Computed values

[HSE06-D3(BJ)//r2SCAN+rVV10] OH-covered a-SiO2 with 4.1 OH sites per nm², reaction (O)2BCl* + H2O → (O)2B(OH)* + HCl (co-reactant's ligand exchange; following O-H* + BCl3 → O-BCl2* + HCl and then O-H* + O-BCl2* → (O)2BCl* + HCl; the grafted B is bonded to two O of the surface), 1.45 nm² cell (remark: one patch of a glass that a learned potential made): lowest unoccupied level of the slab (after the step, with any gaseous product gone, relative to vacuum) = -1.46 eV
[rev-vdW-DF2] Si2H6 adsorbed on Si-terminated MnP-type RhSi(011) (axes b < a < c) precovered with 4.4 CH2CHCH2 per nm², 1.58 nm² cell (remark: an adsorbed state may be short-lived): net Bader charge on the adsorbate = 0.00 e, work function change on adsorption = 0.02 eV, highest harmonic wavenumber of the adsorbate = 2180 cm-1
[HSE06] monoclinic HfO2 (P21/c), Sc on Hf's site next to Ta on Hf's site, charge +1, spin 1/2, about C1 symmetry, nucleus: Sc with 7 O at 2.05 to 2.31 Å, part of the defect, 2.19 Å from the atom with the most spin (remark: not checked against measurements): quadrupole coupling eQVzz/h of ⁴⁵Sc = -14.2 MHz, field-gradient asymmetry η = 0.33
[r2SCAN+rVV10] HfO2:(Al,V) in the polar Pca2₁ phase, on 9.38% and 9.38% of cation sites respectively, stress-free, one quasi-random Hf26Al3V3O64 cell, single domain, axis 1 the long one and 3 along the polarization as counted from fluorite (remark: not checked against measurements): piezoelectric constant d31 = -19.9 pm/V, piezoelectric constant d32 = -4.9 pm/V, piezoelectric constant d15 = -33.9 pm/V, piezoelectric constant d24 = 10.2 pm/V
[optB88-vdW on rev-vdW-DF2 geometries] bare (111)-oriented aluminum surface, ordered monolayer of the thiol C11H22S (R-SH → RS* + ½ H2, R = undec-10-enyl), 4.84 molecules per nm², 1 per cell (remark: this kind of calculation missed its lab check; such changes were mostly too negative; noisy by about 0.05 eV; a thicker slab binds a little more weakly): change in work function on coating = -0.59 eV
[r2SCAN] ordered Hf0.5Zr0.5O2 (Pc, #7), Pt_Hf defect, polar orthorhombic phase, Hf and Zr in alternate (001) planes, charge -4 (remark: such values missed their lab check): initial-state O 1s binding-energy shift from the perfect crystal (one atom 3.1 Å from the defect's centre) = -1.01 eV, initial-state O 1s binding-energy shift from the perfect crystal (one atom 3.2 Å from the defect's centre) = -0.49 eV, initial-state O 1s binding-energy shift from the perfect crystal (one atom 3.5 Å from the defect's centre) = -0.51 eV, initial-state O 1s binding-energy shift from the perfect crystal (one atom 3.6 Å from the defect's centre) = -0.53 eV, initial-state O 1s binding-energy shift from the perfect crystal (one atom 3.7 Å from the defect's centre) = -0.73 eV
[r2SCAN ΔSCF] AlAs, C_As-H_i pair, charge -2, atom: C with 4 Al at 1.97 to 2.02 Å, part of the defect (remark: such values missed their lab check; one k-point can split like atoms by about 0.3 eV): core-level C 1s binding-energy shift (relative to C on As's site at charge -1) = -0.77 eV, initial-state part of the C 1s shift (relative to C on As's site at charge -1) = -0.77 eV, final-state (screening) part of the C 1s shift (relative to C on As's site at charge -1) = 0.00 eV
[r2SCAN] Ge (Fd-3m, #227), boron replacing germanium at the Shockley partial of 90° character, Burgers vector 1/6⟨112⟩, line along ⟨110⟩, glide plane (111), core structure: glide set, with the single-period reconstruction, one defect per 16.1 Å of line: distance from B to its nearest atom (in the bulk, charge -1) = 2.15 Å, Löwdin charge of B (in the bulk, charge -1) = -0.58 e
[r2SCAN+rVV10] clean Si(001)-2×1, band of the symmetric Si-Cl stretch of Cl bonded to Si (mixed with the Ge-Si stretch of Si bonded to three Cl and Ge; the higher in wavenumber of 2 such; one mode per cell) at the reacting site after the step SiHCl3(g) → SiCl3* + H* (at the two atoms of one dimer (bare Si and bare Ge)), 2.4 nm² cell (remark: not checked against measurements; the product may have lower forms): infrared intensity (per cell, field normal to the surface) = 28 km/mol
[ωB97M-V/SMD//B3LYP-D4] the fourth transition state in the aqueous cleavage of the Si-N bond of Si(NH2)3-NHSiH3 (a cluster model of silicon nitride) by HF with H3PO4, 3 further explicit waters, etchant at 1 mol/L, its parts already together, associative path; at this point: H transfer: Si-N Wiberg bond order (bond to the leaving group) = 0.57, intrinsic atomic orbital charge on the leaving N = -1.07 e
[PW6B95-D3(BJ)//ωB97X-D3(BJ)] the reactant complex of the gas-phase reaction MoCp2 + B(OH)(OSiH3)2 → MoH(OB(OSiH3)2)Cp2, triplet; second reactant: a molecular model of boron's hydroxyl; surface modeled: silica (remark: not checked against measurements): enthalpy at 298 K relative to the separated reactants = -27.7 kJ/mol
[optB88-vdW//rev-vdW-DF2] the reaction SiH2Br2* → SiH2Br* + Br* on Mo/Si-terminated tetragonal MoSi2(110) (remark: not checked against measurements): reaction energy (each species adsorbed separately) = -0.25 eV
[PBEsol on HSE06 geometries] HfO2/SiO2/Si0.5Ge0.5(001) (channel strained to Si), Si dangling bond (backed by one Ge, one O and one Si) with P in place of the Si (charge 0; 0.5 Å into the Si0.5Ge0.5 from the Si0.5Ge0.5/SiO2 interface at the channel's upper face; nearest its centre are P at 0.0 Å, O at 1.7 Å and Si at 2.3 Å) in a stack (remark: atoms' shifts narrowly missed their lab check; one small model of the interface; the alloy is an ordered stand-in): initial-state O 1s binding-energy shift caused by the defect (one atom 1.7 Å from the defect's centre) = 0.33 eV, initial-state Si 2p binding-energy shift caused by the defect (one atom 2.3 Å from the defect's centre) = 0.26 eV, initial-state Ge 2p binding-energy shift caused by the defect (one atom 2.3 Å from the defect's centre) = 0.18 eV, initial-state O 1s binding-energy shift caused by the defect (one atom 3.0 Å from the defect's centre) = -0.05 eV, initial-state Si 2p binding-energy shift caused by the defect (one atom 3.2 Å from the defect's centre) = 0.06 eV, initial-state O 1s binding-energy shift caused by the defect (one atom 3.4 Å from the defect's centre) = -0.05 eV
[r2SCAN ΔSCF] amorphous Al2O3 between Mo(110) electrodes with 6.2 more O per nm², O atom (bonded to 1 B at 1.37 Å and 1 Al at 1.77 Å with an angle of 119°; bonded to the added B; 2.5 Å into the amorphous Al2O3 from the electrode's outer plane) at interstitial B (1.2 Å outside the electrode's outer plane) in a stack (remark: atoms' shifts narrowly missed their lab check; one small model of the interface; the stack has a lower, rebuilt form; includes a wider rearrangement of the stack; atoms move off their sites; the oxide's binding energies are probably too high): core-level O 1s binding energy (from the Fermi level, calibrated to one measured line) = 531.32 eV
[HSE06 ΔSCF] HfO2 on (001) silicon, O atom (bonded to 3 Hf at 2.00 to 2.12 Å; 2.6 Å from the defect's centre; 3.8 Å into the amorphous HfO2 from the interface) at an O vacancy (charge 0; 3.2 Å into the amorphous HfO2 from the interface) in a stack (remark: atoms' shifts narrowly missed their lab check; one small model of the interface): core-level O 1s binding-energy shift (relative to the same atom without the defect) = -0.04 eV
[rev-vdW-DF2] SiH2Cl adsorbed on Si-terminated NiSi2(111) precovered with 8.7 Cl per nm², 1.15 nm² cell (remark: the surface itself rearranges; the layer rearranges into a higher form than its reference, and a lower one may exist): shortest bond from adsorbate Si to surface Si = 2.40 Å, Si-H bond length within the adsorbate = 1.48 Å, Si-Cl bond length within the adsorbate = 2.06 Å
[PBE0-D3(BJ) on r2SCAN+rVV10 geometries] amorphous Sc2O3 network, one N2 molecule, at one cell's bottleneck, in a ring of 5 Sc and 5 O atoms, centred 1.62 Å from the nearest atom of the undisturbed glass, closest contact N to O 2.15 Å (remark: not checked against measurements; a learned potential made the glass; bonds of the glass change; for the intact gas, which may also react with the glass; the gas is partly an ion, which semilocal DFT favours; a lower path may be missing): barrier to permeation (highest point of the easiest path through the glass, relative to the free gas) = 4.25 eV, barrier to diffusion (highest point of the easiest path through the glass, relative to the lowest site) = 2.95 eV
[DD-PBE0 on HSE06 geometries] MgO (Fm-3m), B on Mg's site next to a vacancy of O, charge 0, spin 1/2, about Cs symmetry, nucleus: O with 6 Mg at 2.09 to 2.18 Å, 4.55 Å from the atom with the most spin, mean of 2 alike: isotropic ¹⁷O hyperfine coupling a = -15.0 MHz, axial ¹⁷O hyperfine coupling b (A∥ = a + 2b) = -1.56 MHz, quadrupole coupling eQVzz/h of ¹⁷O = -0.52 MHz, net spin on the atom (in its Voronoi cell) = 0.012 electrons
[ωB97M-V/C-PCM//B3LYP-D4] aqueous SiH(GeH3)(OH)-GeH3 + NH2O⁻ reaction (Si–Ge cleavage, SiGe cluster model), 3 further explicit waters, etchant at 1 mol/L, associative path (remark: this method missed its lab check): Gibbs energy of the reactant complex relative to the separated reactants (25 °C) = -32.7 kJ/mol, Gibbs energy of the first transition state relative to the separated reactants (Si-O forms and H transfer, 25 °C) = 5.2 kJ/mol, Gibbs energy of the first intermediate relative to the separated reactants (adduct, 25 °C) = -25.0 kJ/mol, Gibbs energy of the second transition state relative to the separated reactants (Si-Ge breaks, 25 °C) = -23.0 kJ/mol, Gibbs energy of the second intermediate relative to the separated reactants (with the bond broken and a new group on the center, 25 °C) = -39.0 kJ/mol, Gibbs energy of the third transition state relative to the separated reactants (H transfer, 25 °C) = -27.2 kJ/mol
[HSE06 on r2SCAN+rVV10 geometries] antipolar Pbca phase of HfO2 with Sc substituted on 12.5% of the cation sites and 3.12% of the O sites vacant for charge compensation, clamped to the polar phase's (111) plane at 0% biaxial strain, in its own lowest orientation, one quasi-random Hf28Sc4O62 cell (remark: not checked against measurements): energy relative to the polar Pca21 film = -4.2 meV per formula unit
[HSE06] zircon-type HfSiO4, Mn_Hf defect, net spin 5 μB at charge +2 and 4 μB at charge +1 (remark: the spin is unsure; such values missed their lab check): relaxation energy (charge +1, from the geometry of charge +2) = 1.68 eV
[r2SCAN] ordered In0.5Al0.5P (P-4m2, #115), Ar_i defect: Bader charge of the Ar atom (defect charge +2) = -0.10 e, Bader charge of the Ar atom (defect charge 0) = -0.19 e
[transition-state theory with Eckart tunneling on ωB97M-V//ωB97X-D3(BJ)] MoBr4 + (CH3)3CNH2 → Mo((CH3)3CNH)Br3 + HBr (protonolysis, gas phase) (remark: this method missed its lab check on rates): log10 of the reaction probability per collision (100 °C, high-pressure limit) = -10.8, log10 of the reaction probability per collision (200 °C, high-pressure limit) = -9.7, log10 of the reaction probability per collision (300 °C, high-pressure limit) = -8.9, log10 of the reaction probability per collision (400 °C, high-pressure limit) = -8.4
[PBEsol on r2SCAN geometries] Ni2Si (Pnma), Ag on Si's site, rich limits set by the pure elements or spontaneous vacancies, ignoring other compounds (remark: not checked against measurements): solution energy (Ni-rich, Ag from bulk Ag) = 0.72 eV, solution energy (Si-rich, Ag from bulk Ag) = 2.59 eV
[ωB97M-V//ωB97X-D3(BJ)] TaBr5 + (CH3)2NNH2 → Ta(CH3N(CH3)NH)Br4 + HBr (protonolysis, gas phase): Eckart tunneling factor at the highest transition state (100 °C) = 1, Eckart tunneling factor at the highest transition state (200 °C) = 1, Eckart tunneling factor at the highest transition state (300 °C) = 1, Eckart tunneling factor at the highest transition state (400 °C) = 1
[CCSD(T) with measured sublimation enthalpies] reaction Ir(MeCp)(chd)(g) + 9/2 CH3OH(g) → Ir(s) + 6 C2H4(g) + 9/2 HCHO(g), chd: 1,3-cyclohexadiene: reaction enthalpy at 298 K = 5.42 eV
[PBEsol (partly with r2SCAN force constants) + T-matrix] 4H-SiC (P63mc, #186), H_i defect, 4H polytype, charge +1 (remark: not checked against measurements; the defect's scattering is probably a little low; a charged defect's resonance can depend on the cell's size; rough, as an atom is too loosely held to be harmonic; rough, as it relaxed to another structure than r2SCAN's; that move may be an artifact of one k-point; rough, as its distortion may be an artifact of one k-point): lowest resonant phonon-scattering frequency (sharp or broad, from the scattering phase shifts) = 6.3 THz
[RPBE on r2SCAN geometries] monolayer of MoS2, with one top S in 16 missing, recoil ejection of Mo from the surface, kick along the outward normal to the Mo atom, which has 6 Mo-S bonds to the surface and lies 1.55 Å below the highest atom, 1.40 nm² cell at 0 K (remark: not checked against measurements): frozen-atom removal energy (to take neutral Mo far away with every atom frozen) = 13.12 eV
[transition-state theory on RPBE with PBEsol's prefactor] single ruthenium adatom at a close-packed step of Nb(110) (remark: the same calculation in r2SCAN+rVV10 missed its lab check on barriers; the adatom is metastable, as it's lower once it enters or rearranges the surface; the slab's magnetism may be an artefact): rate per path of hopping along the step's foot (25 °C) = 130000 s⁻¹, rate per path of hopping along the step's foot (100 °C) = 3.6e+06 s⁻¹, rate per path of hopping along the step's foot (250 °C) = 1.6e+08 s⁻¹, rate per path of hopping along the step's foot (400 °C) = 1.3e+09 s⁻¹
[RPBE//r2SCAN+rVV10] hydroxylated bixbyite Y2O3(111) surface with a bridging OH density of 3.1 nm⁻², reaction O-H* + Y(MeCp)3 → O-Y(MeCp)2* + MeCpH (first ligand exchange), 1.94 nm² cell (remark: r2SCAN+rVV10 missed its lab check on barriers; a higher saddle may lie on the way): activation barrier (from the adsorbed state) = 0.97 eV, transition-state energy (relative to the separated reactants) = 1.43 eV, reverse barrier (from the adsorbed products) = 0.73 eV
[RPBE ΔSCF on r2SCAN+rVV10 geometries] half-monolayer (2×1) phase of O in triply coordinated sites on Mo(110), surface Mo atom (bonded to O and 10 Mo, and to O of the adsorbate; 1.0 Å below the adsorbate-free surface's top heavy atom) beside intact adsorbed tricarbonyl(1,3-cyclohexadiene)ruthenium, coverage 0.89 per nm² (remark: its lab check passed, but had no case like this; a bond of the surface opens): core-level Mo 3d5/2 binding energy (from the Fermi level, calibrated to one measured line) = 228.23 eV, core-level Mo 3d5/2 binding-energy shift (relative to the substrate's own line) = 0.33 eV
[PBEsol + Kubo-Greenwood] CoSi2 (Fm-3m, #225), atomic site-swapping disorder, long-range order parameter 0.89, where 1 is ordered and 0 random, begun with parallel moments, atoms at rest, averaged over directions, two spin channels in parallel (remark: not checked against measurements; spin mixing could raise it): residual resistivity = 88.6 μΩ cm